Simulation summary

| formula | symmetry | system | method | result |
|---|---|---|---|---|
| ZnHgSeTe | Pmm2 | (001) biaxial strain, ε = +3% | PET-MAD-S 1.6+D3(BJ) (machine-learned potential) | energy difference ΔE with respect to the unstrained lattice 7.706 meV/atom; direction-averaged in-plane stress σ_ip (positive for tension) 1.462 GPa |
| Ga₅AlN₆ | P31m | (0001) biaxial strain, ε = +1.5% | PBEsol | energy difference ΔE with respect to the unstrained lattice 6.447 meV/atom; direction-averaged in-plane stress σ_ip (positive for tension) 6.141 GPa |
| zincblende zinc sulphide | F4̄3m | (111) biaxial strain, ε = +1% | PBEsol | energy difference ΔE with respect to the unstrained lattice 1.811 meV/atom; direction-averaged in-plane stress σ_ip (positive for tension) 1.604 GPa |
| Ba2TiTaO6 | P4/mmm | +1.12% shear strain between [100] and [001] | SevenNet-0 (machine-learned potential) | energy difference ΔE with respect to the unstrained lattice 0.459 meV/atom; τ 0.955 GPa |
| Ni₄GeSi₃ | Amm2 | (001) biaxial strain, ε = -0.75% | GFN1-xTB (tight binding) | energy difference ΔE with respect to the unstrained lattice 0.393 meV/atom; direction-averaged in-plane stress σ_ip (positive for tension) -0.846 GPa |
| BaSrTi2O6 | Pm | +2.4% biaxial strain in the (100) plane | PBEsol | energy difference ΔE with respect to the unstrained lattice 8.992 meV/atom; direction-averaged in-plane stress σ_ip (positive for tension) 5.073 GPa |
| Y2Bi2Se3Te3 | Cm | -4.5% biaxial strain in the (100) plane | MACE-MPA-0+D3(BJ) (machine-learned potential) | energy difference ΔE with respect to the unstrained lattice 27.44 meV/atom; direction-averaged in-plane stress σ_ip (positive for tension) -3.325 GPa |
| Ba₂ScTaO₆ | P4/mmm | +0.5% strain applied along the [100] axis | rSCAN | energy difference ΔE with respect to the unstrained lattice 0.255 meV/atom; axial stress under uniaxial loading (tensile positive) 1.417 GPa |